Calculated properties

Mg2PdO4 (Cmmm); r²SCAN; electron effective mass m_n* (density of states) 2.3 m_0; effective DOS N_c (T = 300 K) 9e+19 cm⁻³; E_CB2 − E_CB1 0.90 eV; hole effective mass 2.0 m_0; m*_DOS,h 2.0 m_0; valence band effective density of states N_v at room temperature 7.1e+19 cm⁻³
K2AgAsO4 (I-4, #82); r²SCAN; electron effective mass m_n* (density of states) 0.45 m_0; effective DOS N_c (T = 300 K) 7.6e+18 cm⁻³; E_CB2 − E_CB1 3.86 eV; hole effective mass 8.0 m_0; m*_DOS,h 8.1 m_0; valence band effective density of states N_v at room temperature 5.8e+20 cm⁻³
K4CdF6 (R-3c, #167); r²SCAN; electron effective mass m_n* (density of states) 0.58 m_0; effective DOS N_c (T = 300 K) 1.1e+19 cm⁻³; E_CB2 − E_CB1 1.59 eV; hole effective mass 12 m_0; m*_DOS,h 17 m_0; valence band effective density of states N_v at room temperature 1.7e+21 cm⁻³
Rb6I5Br (C2/m, #12); r²SCAN+rVV10; electron effective mass m_n* (density of states) 0.35 m_0; effective DOS N_c (T = 300 K) 5.1e+18 cm⁻³; E_CB2 − E_CB1 1.45 eV; hole effective mass 3.0 m_0; m*_DOS,h 5.3 m_0; valence band effective density of states N_v at room temperature 3e+20 cm⁻³
V4O5F7 (P1, #1); r²SCAN+U; electron effective mass m_n* (density of states) 4.0 m_0; effective DOS N_c (T = 300 K) 2e+20 cm⁻³; energy difference from the first conduction band to the next with the same spin 0.36 eV; hole effective mass 22 m_0; m*_DOS,h 18 m_0; valence band effective density of states N_v at room temperature 1.9e+21 cm⁻³
Rb2Sc2SnS6 (C2/m); r²SCAN+rVV10; electron effective mass m_n* (density of states) 1.8 m_0; effective DOS N_c (T = 300 K) 6.1e+19 cm⁻³; E_CB2 − E_CB1 1.23 eV; hole effective mass 1.2 m_0; m*_DOS,h 2.8 m_0; valence band effective density of states N_v at room temperature 1.2e+20 cm⁻³
Cs5ReO6 (C2/m); r²SCAN; electron effective mass m_n* (density of states) 1.8 m_0; effective DOS N_c (T = 300 K) 6.1e+19 cm⁻³; E_CB2 − E_CB1 0.19 eV; hole effective mass 6.1 m_0; m*_DOS,h 9.3 m_0; valence band effective density of states N_v at room temperature 7.1e+20 cm⁻³
C5H4O3 (P21/c, #14); r²SCAN+rVV10; electron effective mass m_n* (density of states) 7.4 m_0; effective DOS N_c (T = 300 K) 5.1e+20 cm⁻³; E_CB2 − E_CB1 0.00 eV; hole effective mass 9.1 m_0; m*_DOS,h 9.5 m_0; valence band effective density of states N_v at room temperature 7.4e+20 cm⁻³
SmBi2O4I (P4/mmm, #123); r²SCAN; electron effective mass m_n* (density of states) 0.26 m_0; effective DOS N_c (T = 300 K) 3.3e+18 cm⁻³; E_CB2 − E_CB1 1.68 eV; hole effective mass 0.81 m_0; m*_DOS,h 3.3 m_0; valence band effective density of states N_v at room temperature 1.5e+20 cm⁻³
HfO2 (Pca21); r²SCAN; electron effective mass m_n* (density of states) 6.0 m_0; effective DOS N_c (T = 300 K) 3.7e+20 cm⁻³; E_CB2 − E_CB1 0.00 eV; hole effective mass 2.2 m_0; m*_DOS,h 2.7 m_0; valence band effective density of states N_v at room temperature 1.1e+20 cm⁻³
Rb3MnO4 (C2, #5); r²SCAN+U; electron effective mass m_n* (density of states) 4.4 m_0; effective DOS N_c (T = 300 K) 2.3e+20 cm⁻³; energy difference from the first conduction band to the next with the same spin 0.11 eV; separation between E_c↑ and E_c↓ 0.46 eV; hole effective mass 11 m_0; m*_DOS,h 8.7 m_0
SrCa2TeO6 (R-3, #148); r²SCAN; electron effective mass m_n* (density of states) 0.51 m_0; effective DOS N_c (T = 300 K) 9e+18 cm⁻³; E_CB2 − E_CB1 1.44 eV; hole effective mass 3.5 m_0; m*_DOS,h 7.6 m_0; valence band effective density of states N_v at room temperature 5.3e+20 cm⁻³
K2Cd2(SO4)3 (P212121, #19); r²SCAN; electron effective mass m_n* (density of states) 0.56 m_0; effective DOS N_c (T = 300 K) 1.1e+19 cm⁻³; E_CB2 − E_CB1 0.87 eV; hole effective mass 13 m_0; m*_DOS,h 11 m_0; valence band effective density of states N_v at room temperature 8.8e+20 cm⁻³
Na2Pb3Br8 (C2/m, #12); r²SCAN+rVV10; electron effective mass m_n* (density of states) 0.61 m_0; effective DOS N_c (T = 300 K) 1.2e+19 cm⁻³; E_CB2 − E_CB1 0.47 eV; hole effective mass 3.0 m_0; m*_DOS,h 3.6 m_0; valence band effective density of states N_v at room temperature 1.7e+20 cm⁻³
CsCdInBr6 (P312, #149); r²SCAN+rVV10; electron effective mass m_n* (density of states) 0.67 m_0; effective DOS N_c (T = 300 K) 1.4e+19 cm⁻³; E_CB2 − E_CB1 1.11 eV; hole effective mass 4.4 m_0; m*_DOS,h 15 m_0; valence band effective density of states N_v at room temperature 1.4e+21 cm⁻³
AlN (P42/mnm, #136); r²SCAN; electron effective mass m_n* (density of states) 0.35 m_0; effective DOS N_c (T = 300 K) 5.2e+18 cm⁻³; E_CB2 − E_CB1 2.25 eV; hole effective mass 1.5 m_0; m*_DOS,h 3.3 m_0; valence band effective density of states N_v at room temperature 1.5e+20 cm⁻³